Q: What does r2SCAN give for TiSi2 in Fddd, no. 70 (C54 (axis setting b < a < c), under negative hydrostatic pressure)?
A: The triaxial modulus 3B (three times the bulk modulus) is 438 GPa.

Task: estimate the r2SCAN result for GeTe in R3m (polar rhombohedral structure, in hydrostatic tension).
Answer: triaxial modulus 3B (three times the bulk modulus) 81.0 GPa